## In7GaAs8S32 in I-4
HSEsol results
volume: 25.1 Å³/atom

## Cu4TiTe4 (111) in P-43m
r2SCAN results
remark: may be polar
surface energy: 0.39 J/m2

## Cu2CdGeTe2S2 in Fmm2
r2SCAN+rVV10 results
bulk modulus: 64 GPa

## SrZn4O5 in P3m1
r2SCAN, averaged at 300 K, over all directions results
mean hole mass: 2.08 mₑ

## Er2Ti2O7 pyrochlore
r2SCANh results
remark: 4f levels left out
calculated least direct gap: 4.19 eV

## Bi3Te2Se in P-3m1
HSE06 results
calculated band gap: 0.00 eV

## Fe5AlSi4 in C2/m
r2SCAN results
bulk modulus: 265 GPa

## LaMoN3 in C2/c
r2SCAN results
bulk modulus: 91 GPa